First-principles data

Q: What does r2SCAN+D4 give for C18H16O4S2 [P21/c] (at 4 GPa) (remark: doubtful)?
A: The electron effective mass is 6.09 m0.

Task: estimate the r2SCAN result for Zn2Hg2SSe3 [P-421m].
Answer: electron effective mass 0.05 m0